| Compound | Symmetry | System | Functional | Remark | ν at 50% cumulative κ_L [THz] | MFP below which phonons contribute 50% of the lattice thermal conductivity [nm] |
|---|---|---|---|---|---|---|
| AlN | - | Ni(Al), within the relaxation time approximation at 300 K, 1 × 10^20 defects per cm^3, each with charge -1 and 2 unpaired electrons, no scattering by free carriers | r2SCAN + T-matrix and Boltzmann transport | this method missed its lab check on dopants that give free carriers; the defect's scattering is probably a little low; leaves out scattering by the defect's spin or reorientation | 5.5 | 94 |
| 3C-SiC | No. 216 | In(C), within the relaxation time approximation at 300 K, 1 × 10^20 defects per cm^3, each with charge +1 and 2 unpaired electrons, no scattering by free carriers | HSE06 (partly with r2SCAN force constants) + T-matrix and Boltzmann transport | the same calculation in r2SCAN missed its lab check on dopants that give free carriers; the defect's scattering is probably a little low; leaves out scattering by the defect's spin or reorientation; may not be converged in the phonon mesh; rough, as its electronic state depends on the k-points | 1.9 | 1100 |
| zinc-blende GeSi | - | Mg(Si), ordered model, charge state 0, 2 unpaired spins, defect density 1e20 cm^-3, relaxation time approximation at 300 K | PBEsol (partly with r2SCAN force constants) + T-matrix and Boltzmann transport | the same calculation in r2SCAN missed its lab check; leaves out scattering by the defect's spin or reorientation; the change in the bonds probably reaches beyond the atoms calculated; rough, as its electronic state depends on the k-points; the real, disordered material conducts heat much less well | 1.2 | 890 |
| β-Ga2O3 | - | Ni(Ga), octahedral Ga site, +1 charge state, phonon-carrier scattering neglected, defect concentration 1×10²⁰ cm⁻³, 300 K, RTA | PBEsol (partly with r2SCAN force constants) + T-matrix and Boltzmann transport | the same calculation in r2SCAN missed its lab check on dopants that give free carriers; the defect's scattering is probably a little low; the change in the bonds probably reaches beyond the atoms calculated | 2.1 | 78 |
| InN | - | B(In), q = +1, spin 1/2, with off-center relaxation of B, defects at 1×10²⁶ m⁻³, 300 K, single-mode relaxation-time approximation, phonon-electron scattering omitted | PBEsol (partly with r2SCAN force constants) + T-matrix and Boltzmann transport | the same calculation in r2SCAN missed its lab check on dopants that give free carriers; the defect's scattering is probably a little low; leaves out scattering by the defect's spin or reorientation; from a small supercell, whose images affect the defect strongly; the host's gap nearly or wholly closes in this functional; sensitive to a small gap between the defect's levels | 1.4 | 350 |
| ZnInGaO4 | No. 160 | La(Zn), ordered host, 1×10²⁰ defects per cm³ in charge state +1, at 300 K, within the RTA, excluding free-carrier scattering | r2SCAN + T-matrix and Boltzmann transport | this method missed its lab check on dopants that give free carriers; the defect's scattering is probably a little low; the real, disordered material conducts heat much less well | 2.1 | 52 |
| c-In2O3 | - | Fe(In), S6-symmetric In site, charge +1, 4 unpaired electrons, free-carrier scattering excluded, 1×10²⁰ defects cm⁻³, 300 K, RTA | HSE06 (partly with r2SCAN force constants) + T-matrix and Boltzmann transport | the same calculation in r2SCAN missed its lab check on dopants that give free carriers; the defect's scattering is probably a little low; leaves out scattering by the defect's spin or reorientation; the change in the bonds probably reaches beyond the atoms calculated | 1.4 | 120 |
| corundum (Al2O3) | - | vanadium dopant on an Al site, neutral charge state, spin moment 2 μ_B, defect density 1×10²⁰ cm⁻³, within the RTA at 300 K | PBEsol (partly with r2SCAN force constants) + T-matrix and Boltzmann transport | the same calculation in r2SCAN missed its lab check; leaves out scattering by the defect's spin or reorientation; sensitive to a small gap between the defect's levels | 4.5 | 50 |
| C | No. 227 | Te(C), charge state +1, 1 unpaired electron, free-carrier scattering neglected, defect concentration 1 × 10²⁰ cm⁻³, T = 300 K, RTA | PBEsol (partly with r2SCAN force constants) + T-matrix and Boltzmann transport | the same calculation in r2SCAN missed its lab check on dopants that give free carriers; leaves out scattering by the defect's spin or reorientation; from a small supercell, whose images affect the defect strongly | 14 | 76 |
| Ge | - | Ir(Ge), q = -1, defect density 1×10²⁰ cm⁻³, RTA at 300 K, without phonon-carrier scattering | r2SCAN + T-matrix and Boltzmann transport | this method missed its lab check on dopants that give free carriers; rough, as its electronic state depends on the k-points | 2.4 | 56 |
| ZnTe | - | P(Te), q = -1, defect density 1×10²⁰ cm⁻³, RTA at 300 K, without phonon-carrier scattering | r2SCAN + T-matrix and Boltzmann transport | this method missed its lab check on dopants that give free carriers; the defect's scattering is probably a little low | 0.93 | 420 |
| GaN | - | Al(i), q = +1, defect density 1×10²⁰ cm⁻³, RTA at 300 K, without phonon-carrier scattering | HSE06 (partly with r2SCAN force constants) + T-matrix and Boltzmann transport | the same calculation in r2SCAN missed its lab check on dopants that give free carriers; the defect's scattering is probably a little low; rough, as an atom is too loosely held to be harmonic | 2.5 | 350 |